DFT results

Task: estimate the vdW-DF2 result for MnP-type PtGe (space group Pnma) (-0.75% biaxial strain in the (100) plane).
Answer: near-Fermi-level density of states (DOS, window half-width ≈ 0.2 eV) 0.347 states/eV per atom, E_strained − E_unstrained 0.537 meV per atom and mean in-plane stress (negative in compression) -0.770 GPa

Q: What does SCAN+rVV10 give for Hf2GaN (space group P63/mmc)?
A: The near-Fermi-level density of states (DOS, window half-width ≈ 0.2 eV) is 0.281 states/eV per atom.